Computed values

According to DFT-PBEsol, CaLaSe<sub>2</sub> (space group P4/mmm, no. 123) (biaxially strained by +1.5% in the (001) plane, cell otherwise fixed) has a density of states within about 0.2 eV of the Fermi energy of 0.361 states/eV per atom, a mean carrier speed at the Fermi energy of 6.753 10⁵ m/s, a strain energy per atom of 5.897 meV atom⁻¹ and an average in-plane stress (tensile positive) of 2.435 GPa.
At the DFT-PBEsol level, Mg2Ag3Cd3 (space group P-6m2) shows a volume of 18.4 Å3/atom.
At the DFT-PBEsol level, MnFe14Co (space group Cmmm) (+1% uniaxial strain along [100], other dimensions held) shows an average nearest-neighbor distance ⟨d<sub>NN</sub>⟩ of 2.417 angstrom, a minimum first-shell coordination distance d<sub>min</sub> of Mn of 2.411 angstrom and a maximum distance from Mn to its first-shell neighbors of 2.423 angstrom.
According to DFT-HSE06, Sb<sub>4</sub>MnSe<sub>8</sub> (space group R-3m, no. 166) (+0.8% (0001) biaxial strain) (remark: doubtful: the run may have ended in a false, metastable or unconverged electronic or spin state) has a largest on-site spin moment of 4.308 μ_B.
At the DFT (LDA) level, V<sub>2</sub>W<sub>3</sub>Sn (space group Cmmm, no. 65) (remark: doubtful: it includes the strain energy of another functional's geometry) shows an E<sub>f</sub> of 0.22 eV atom⁻¹.
According to PET-OMat-S (machine-learned potential), Ta<sub>4</sub>HfW<sub>5</sub> (space group P4/mmm, no. 123) has an E<sub>f</sub> of -0.04 eV atom⁻¹.
At the DFT-r2SCAN level, Au12Zn3Cu (space group Im-3m) (-2.4% biaxial strain in the (001) plane) shows an average in-plane stress (tensile positive) of -2.253 GPa.
According to r²SCAN+D3(BJ), C<sub>4</sub>Cl<sub>3</sub>CoO<sub>4</sub>Ge (space group R3, no. 146) (at p = 2 GPa) has a volume change of -11.99 %.
According to DFT-HSE06, Cs<sub>3</sub>RhF<sub>6</sub> (space group Fm-3m, no. 225) has a calculated minimum direct energy gap of 4.771 eV and a ΔE relative to C2/m of 6.52 meV atom⁻¹.
At the DFT-PBEsol level, Mn<sub>8</sub>N (space group Fm-3m, no. 225) (remark: doubtful) shows a magnetization M of 0.03 μB per atom.
At the HSEsol level, NaAlSiO<sub>4</sub> (space group I-4, no. 82) (in the unit cell of AgAlSiO<sub>4</sub>) shows a calculated E<sub>g</sub> of 6.67 eV.
According to r²SCAN+rVV10, In<sub>2</sub>Pb<sub>3</sub>S<sub>3</sub>Te<sub>3</sub> (space group R3m, no. 160) has a density of states within about 0.4 eV of the Fermi energy of 0.257 states/eV per atom.
At the DFT-PBEsol level, Be<sub>2</sub>CdHgSe<sub>4</sub> (space group I-42m, no. 121) shows a compression modulus of 64 GPa.
According to DFT-r2SCAN, LiSr<sub>2</sub>AuO<sub>4</sub> (space group P4/mmm, no. 123) (-1% (001) biaxial strain) has a volume of 13.7 Å3/atom.
According to DFT-r2SCAN, Ti3VCr2N2 (space group P-3m1) (remark: doubtful) has an E<sub>f</sub> of -0.80 eV atom⁻¹.
According to DFT (LDA), Co<sub>2</sub>CrS<sub>4</sub> (space group I-42m, no. 121) has a density of states within about 0.2 eV of the Fermi energy of 1.199 states/eV per atom, a spin polarisation in the vicinity of the Fermi level of 4.33 % and a largest on-site spin moment of 0.135 μ_B.
According to PBEsol+D3, In2Ga3P5 (space group Cm) (remark: doubtful: it includes the strain energy of another functional's geometry) has an E<sub>f</sub> of -0.30 eV atom⁻¹.
According to DFT-r2SCAN, Mg2AgAlS4 (space group I-4) has an energy relative to the ordered I-42m structure of 15.01 meV atom⁻¹.
At the MACE-MPA-0 (machine-learned potential) level, Sr2IrInO6 (space group C2/m) shows a volume of 13.6 Å3/atom.
At the PBEsol+SOC level, Pt<sub>2</sub>Ni<sub>3</sub>CoAl<sub>6</sub> (space group Amm2, no. 38) shows a magnetization M of 0.04 μB per atom.
According to PET-MAD-S 1.6+D3(BJ) (machine-learned potential), BiF<sub>4</sub> (space group P1, no. 1) has a volume of 14.5 Å3/atom.
At the DFT-HSE06 level, YLuC3N6 (space group Cm) shows a calculated E<sub>g</sub> of 3.60 eV.
According to DFT-r2SCAN, CaGeO3 wollastonite (space group P-1) (+1.6% biaxial strain in the (001) plane) has a strain energy per atom of 3.529 meV atom⁻¹ and an average in-plane stress (tensile positive) of 2.656 GPa.
According to SevenNet-0 (machine-learned potential), Hf<sub>4</sub>NiSb (space group P4/mcc, no. 124) has a volume of 20.2 Å3/atom.
At the DFT-r2SCAN level, BaCu<sub>2</sub>InSe<sub>3</sub>S (space group Cm, no. 8) (-4.5% uniaxial deformation along [010], cell otherwise fixed) shows a density of states within about 0.2 eV of the Fermi energy of 0.387 states/eV per atom, a strain energy per atom of 18.11 meV atom⁻¹ and a uniaxial stress σ (positive in tension) of -5.311 GPa.
At the PBEsol+DMFT level, nickel disulphide (space group Pnnm, no. 58) shows a largest long-lived d-shell local moment in the paramagnetic state of 0.443 μ_B, an instantaneous d-shell moment (maximum over sites) of 1.123 μ_B and a quasiparticle mass enhancement of 1.845.
According to DFT-PBEsol, GeSiO4 (space group C2221) has a unit-cell edge length a of 7.076 angstrom, a lattice parameter b of 7.080 angstrom, a c-axis lattice parameter of 7.014 angstrom, a density ρ of 3.114 g/cm^3, an average nearest-neighbor distance ⟨d<sub>NN</sub>⟩ of 1.649 angstrom and a minimum first-shell coordination distance d<sub>min</sub> of O of 1.630 angstrom.
According to DFT-HSE06, Sr3Ca5Ni2S12 (space group R32) (-0.8% biaxial strain in the (11-20) plane) has a calculated minimum direct energy gap of 1.022 eV.
According to DFT-r2SCAN, BaV<sub>5</sub>O<sub>8</sub> (space group P4/m, no. 83) has a density of states within about 0.4 eV of the Fermi energy of 0.280 states/eV per atom.
According to r²SCAN+D3(BJ), MgAl<sub>2</sub>SnO<sub>6</sub> (space group P-3m1, no. 164) (at p = 3 GPa) has an absorption edge at α = 10 μm⁻¹ of 5.533 eV, a R(589 nm) of 8.917 %, a real part of the complex refractive index at 589 nm of 1.844, a 589 nm extinction coefficient of 0.099, a real part of the complex refractive index at 193 nm of 1.997 and a 193 nm extinction coefficient of 0.302.
According to DFT (LDA), YHfNO<sub>2</sub> (space group I2<sub>1</sub>2<sub>1</sub>2<sub>1</sub>, no. 24) (at p = 10 GPa) has a calculated E<sub>g</sub> of 2.42 eV.
At the MACE-MPA-0 (machine-learned potential) level, uranium nitride chloride (space group P4/nmm, no. 129) shows an E<sub>f</sub> of -1.68 eV atom⁻¹.